r²SCAN+rVV10 predicts that Nb at the coincidence interface of Mo(110) with two sheets of graphene (substitution on the most compressed Mo site at one solute atom per 1.12 nm², 16:22 surface-cell supercell, twisted 6.2°, graphene strained by -0.1% and -2.6%) (remark: not checked against measurements; an idealized interface, with no sites tried inside the graphene) has an energy change on moving the solute from a substitutional site in bulk Mo to the segregation site of -0.22 eV.